Calculated properties

compound  symmetry  case  functional  result
MgAg3  P63/mmc, hexagonal  -  LAK  density of states within about 0.2 eV of the Fermi level 0.249 states/eV per atom
FeRhSi2  P4/mmm  on the lattice of FeCoSi2  PBEsol  density of states within about 0.2 eV of the Fermi level 0.576 states/eV per atom; mean Fermi velocity 3.346 10⁵ m/s; spin polarisation near the Fermi level 62.75 %; largest spin moment on one atom 0.723 μB
LaCuC2  Amm2, orthorhombic  -  PBEsol  density of states within about 0.2 eV of the Fermi level 0.274 states/eV per atom; mean Fermi velocity 4.264 10⁵ m/s; Drude plasma energy (mean over directions) 3.382 eV; resistivity times mean free path, ρλ (mean over directions) 22.13 10⁻¹⁶ Ω m²
ZrTiCSe  R3m  -  LDA  density of states within about 0.2 eV of the Fermi level 0.172 states/eV per atom; mean Fermi velocity 3.289 10⁵ m/s
YTi2InC  P4/mmm, tetragonal  -  r²SCAN  density of states within about 0.2 eV of the Fermi level 0.804 states/eV per atom
LiAgZnIn  F-43m  -  HSE06  density of states within about 0.2 eV of the Fermi level 0.218 states/eV per atom; mean Fermi velocity 14.46 10⁵ m/s; shear modulus (Hill average) 18.67 GPa; Young's modulus (Hill average) 50.57 GPa; elastic constant C11 61.51 GPa; elastic constant C12 55.97 GPa
BaMgAuAg  R3m, rhombohedral  -  LDA  density of states within about 0.2 eV of the Fermi level 0.496 states/eV per atom; mean Fermi velocity 5.838 10⁵ m/s
Ti2Zn  P63/mmc, hexagonal  -  AM05  density of states within about 0.2 eV of the Fermi level 1.686 states/eV per atom
YLaInSn  F-43m  -  LDA  density of states within about 0.2 eV of the Fermi level 0.857 states/eV per atom; mean Fermi velocity 4.038 10⁵ m/s
La4PAsSb2  P2/m  -  TM  density of states within about 0.2 eV of the Fermi level 0.124 states/eV per atom
NbMo3  Fm-3m, cubic  -  rMS-RPBEl  density of states within about 0.2 eV of the Fermi level 0.526 states/eV per atom; mean Fermi velocity 6.914 10⁵ m/s
Sc6Al2CN  Fm-3m, cubic  -2.4% uniaxial strain along [111]  WC  density of states within about 0.2 eV of the Fermi level 0.333 states/eV per atom
Sc2RuIr  Fm-3m, cubic  on the lattice of Sc2RuCo  HSE06  density of states within about 0.2 eV of the Fermi level 0.367 states/eV per atom; mean Fermi velocity 9.170 10⁵ m/s
Mg2ScGe  P4/mmm  -  MS0  density of states within about 0.2 eV of the Fermi level 0.344 states/eV per atom; mean Fermi velocity 6.909 10⁵ m/s
copper germanium telluride (Cu2GeTe3)  Imm2, orthorhombic  +1% biaxial strain in the (010) plane  PBEsol+D3(BJ)  density of states within about 0.2 eV of the Fermi level 0.205 states/eV per atom
CaYCuGa  F-43m  -  PBEsol+SOC  density of states within about 0.2 eV of the Fermi level 0.597 states/eV per atom; mean Fermi velocity 4.643 10⁵ m/s